First-principles data

With HSE06, we obtain for a pair made of F in an interstitial position and an Au substitutional in c-silicon (charge +1, spin 1/2, about Cs symmetry, nucleus: Si with 4 Si at 2.34 to 2.37 Å, 5.6 Å from the atom with the most spin) (remark: the isotropic part lacks core polarization) an eigenvalue of A(²⁹Si) closest to zero of -21.5 MHz, a median-magnitude eigenvalue of A(²⁹Si) of -21.8 MHz and a ²⁹Si principal hyperfine coupling constant of largest magnitude of -23.8 MHz. With HSE06, we obtain for a pair made of H in an interstitial position and N incorporated on the C sublattice in 4H-silicon carbide (4H polytype, charge +1, spin 1/2, on the quasi-cubic site of C, about Cs symmetry, nucleus: Si with 4 C at 1.88 to 1.90 Å, 3.94 Å from the atom with the most spin, mean of 2 alike) (remark: this charge is never the stable one; the isotropic part lacks core polarization) an eigenvalue of A(²⁹Si) closest to zero of -23.6 MHz, a median-magnitude eigenvalue of A(²⁹Si) of -23.9 MHz and a ²⁹Si principal hyperfine coupling constant of largest magnitude of -36.6 MHz. Calculations on a pair made of a N vacancy and Ge incorporated on the Si sublattice in beta-silicon nitride (charge -2, spin 1/2, on the N site with 3 Si at a mean 1.74 Å, about Cs symmetry, nucleus: Si with 4 N at 1.72 to 1.75 Å, 5.16 Å from the atom with the most spin, mean of 2 alike) with HSE06 (remark: the isotropic part lacks core polarization) yield an eigenvalue of A(²⁹Si) closest to zero of -3.92 MHz, a median-magnitude eigenvalue of A(²⁹Si) of -4.23 MHz and a ²⁹Si principal hyperfine coupling constant of largest magnitude of -6.71 MHz. With HSE06, we obtain for a pair made of H in an interstitial position and N incorporated on the O sublattice in alpha-quartz silicon dioxide in P3₂21, no. 154 (charge +1, spin 1/2, about C1 symmetry, nucleus: Si with 3 O at 1.58 to 1.59 Å and 1 N at 1.80 Å, 1.8 Å from the atom with the most spin, mean of 2 alike) (remark: the isotropic part lacks core polarization) an eigenvalue of A(²⁹Si) closest to zero of 29.6 MHz, a median-magnitude eigenvalue of A(²⁹Si) of 30.0 MHz and a ²⁹Si principal hyperfine coupling constant of largest magnitude of 30.9 MHz.